First-principles data

Task: estimate the LAK on r2SCAN geometries result for a Zn atom (neighbours O at 1.93, 1.97, 2.02 and 2.31 Å; nearest metal Ga at 2.87 Å; 1.96 Å from the defect) at an O vacancy (charge +1; the missing O was bonded to 2 Ga and 1 Zn; nearest metals Ga at 1.7 Å, Ga at 1.8 Å, Zn at 2.0 Å, Ga at 2.7 Å and Zn at 3.4 Å) in amorphous In-Ga-Zn-O (In:Ga:Zn = 1:3:2) (remark: a learned potential made the glass; this form is never the stable one in HSE06).
Answer: net s spin on the atom (in its PAW sphere) 0.007 electrons, net p spin on the atom (in its PAW sphere) 0.029 electrons and net d spin on the atom (in its PAW sphere) 0.019 electrons

Task: estimate the RPBE//rev-vdW-DF2 result for the reaction IrF6* + B* → IrF5* + BF* on Ir(211) (remark: this method puts whole depositions too far uphill).
Answer: reaction energy (each species adsorbed separately) -2.08 eV

Task: estimate the HISS result for an a-HfO₂/a-InGa₃Zn₂O₈ stack (interface no. 1) (remark: one small model of the interface; the same calculation in HSE06 missed its lab check).
Answer: valence band offset (VBM of amorphous InGa3Zn2O8 less that of amorphous HfO2) -0.59 eV and conduction band offset (CBM of amorphous HfO2 less that of amorphous InGa3Zn2O8) 3.14 eV

Q: What does ωB97M-V//ωB97X-D3(BJ) give for the gas-phase ligand exchange Ir(Me-amd)(CO)2 + BH3 → IrH(CO)2 + BH2N(C(CH3)(NCH3))(CH3) (Me-amd: N,N'-dimethylacetamidinate) (remark: not checked against measurements)?
A: The transition-state enthalpy at 298 K (relative to the separated reactants, singlet path, step 1 of 2) is -101.5 kJ/mol.

Q: What does rev-vdW-DF2 give for In-doped stepped Mo(321) (one dopant atom on the Mo site 4.0 Å below the surface) (remark: this method missed its lab check on pure metals)?
A: The substitution energy (In taken from gaseous InH3 minus 3/2 H2, Mo returned to solid Mo) is -1.07 eV.

Q: What does LAK on r2SCAN geometries give for an O atom (bonded to 3 Ga at 1.84 to 2.02 Å) in amorphous In-Ga-Zn-O (In:Ga:Zn = 1:2:1) (pristine, quenched model 1) (remark: such values missed their lab check; a learned potential made the glass; the sign means little, as η is near 1)?
A: The quadrupole coupling C_Q of ¹⁷O is 3.21 MHz.

Task: estimate the r2SCAN+rVV10 result for a (001) superlattice of perovskite SrTiO3 and CaHfO3 (1 and 1 cation planes in turn, stress-free, space group Pc) (remark: not checked against measurements).
Answer: effective coordination number of Ca 7.5, largest displacement of Ca from its ideal site 0.30 Å, mean bond length of Ti 1.945 Å, shortest bond of Ti 1.867 Å, effective coordination number of Ti 5.4 and largest displacement of Ti from its ideal site 0.17 Å

Task: estimate the ωB97X-D3(BJ) result for gaseous AlFBr2 (name: dibromofluoroaluminium).
Answer: zero-point energy 0.138 eV

Q: What does PBEsol + Boltzmann transport with a constant relaxation time give for Cu₂MgLa₂ (P4/mbm) (r2SCAN-optimized geometry) (remark: the same calculation in r2SCAN missed its lab check on Hall coefficients for a constant mean free path)?
A: The ordinary weak-field Hall coefficient at 295 K (negative if electron-like) (field along a) is -3.97 ×10⁻¹⁰ m³/C, the ordinary weak-field Hall coefficient at 295 K (negative if electron-like) (field along c) is -3.08 ×10⁻¹⁰ m³/C and the ordinary weak-field Hall coefficient at 295 K (negative if electron-like) (averaged over directions) is -3.67 ×10⁻¹⁰ m³/C.

Q: What does transition-state theory on HSE06-D3(BJ)//r2SCAN+rVV10 give for dimethylbis(methylcyclopentadienyl)hafnium adsorbed on a-SiO₂ with a surface OH coverage of 4.1 per nm² (A = 1.45 nm², P = 10 Pa) (remark: not checked against measurements; one patch of a glass that a learned potential made; the slab has a lower form)?
A: The log10 of the equilibrium fractional coverage by the intact molecule, ignoring reactions (250 °C) is -2.6.

Q: What does rev-vdW-DF2 give for the reaction SiCl3I* → SiCl3* + I* on Si-terminated HfSi(210) (axes b < c < a) (remark: this method missed its lab check; an adsorbate has partly split; the barrier may be too low, as DFT didn't follow the whole path; it probably has a faster way to split)?
A: The activation barrier from the adsorbed reactant is 0.14 eV.

Task: estimate the PBEsol + Boltzmann transport with a constant mean free path result for YRhGe (Pnma) (r2SCAN structure, axes b < a < c) (remark: not checked against measurements).
Answer: transverse orbital magnetoresistance Δρ/ρ (averaged over three axes, with field times mean free path at 100 T nm) 0.75 %, transverse orbital magnetoresistance Δρ/ρ (averaged over three axes, with field times mean free path at 1000 T nm) 23 %, longitudinal orbital magnetoresistance Δρ/ρ (averaged over three axes, with field times mean free path at 100 T nm) 0.40 % and longitudinal orbital magnetoresistance Δρ/ρ (averaged over three axes, with field times mean free path at 1000 T nm) 12 %

Task: estimate the HSE06 (relaxed in HSE06) result for an interstitial N2 molecule in amorphous InGaZnO4 of low density (5.53 g/cm³) (Fermi level at the conduction band minimum, against N2 gas) (remark: a learned potential made the glass; not checked against measurements; without dispersion).
Answer: standard deviation over sites beside voids of the formation energy (charge 0) 0.42 eV

Q: What does DFT (r2SCAN) give for the jump of one solute Hf atom into a neighboring Cu vacancy in Cu (Fm-3m) (2.53 Å jump with fractional vector 0, 0.5, 0.5) (remark: not checked against measurements; may depend on the cell's size)?
A: The energy barrier is 0.25 eV.

Task: estimate the a collision-limit estimate on ωB97M(2)//PBE0-D3(BJ) with Lindemann falloff result for the gas-phase reaction Ru(C2H5)Cp(CO)2 → RuCp(CO)2 + C2H5 (remark: not checked against measurements).
Answer: log10 of an upper bound on the rate constant in s⁻¹ (300 °C, in 100 Pa of N2) -1.4

Task: estimate the rev-vdW-DF2 result for the reaction Si3H8* → SiH3SiH2* + SiH3* on Ni/Si-terminated NiSi(111) precovered with 2.6 Si per nm² (1.16 nm² cell) (remark: not checked against measurements).
Answer: reaction energy (each species adsorbed separately) -0.99 eV